Ru(0001)-p(2×2)-O (θ = 1/4, hcp sites), surface Ru atom (bonded to H and 9 Ru; 1.2 Å below the adsorbate-free surface's top heavy atom; one of 2 alike) beside intact adsorbed SiMe3(NHSiMe3), at a coverage of 0.99/nm²; r2SCAN ΔSCF on r2SCAN+rVV10 geometries (remark: its lab check passed, but had no case like this); Ru 3d5/2 BE (vs. EF, one-point calibration to experiment) 279.57 eV; Ru 3d5/2 CLS relative to the substrate component -0.42 eV; Ru 3d5/2 BE shift from the substrate line (initial-state part only) -0.39 eV; Ru 3d5/2 XPS shift due to final-state effects, measured from the substrate's own peak -0.03 eV
clean RuAl(110), surface Ru atom (bonded to 6 Al and 4 Ru, and to Cl of the adsorbate; level with the adsorbate-free surface's top heavy atom; one of 3 alike) beside reacted WCl6 (split into Cl4W (on Al and Ru) and 2 × Cl (on Al and Ru)), at a coverage of 1.00/nm²; PBEsol ΔSCF on r2SCAN+rVV10 geometries (remark: its lab check passed, but had no case like this; its calibration, in a metal, may not carry over; other products may be lower); Ru 3d5/2 BE (vs. EF, one-point calibration to experiment) 278.70 eV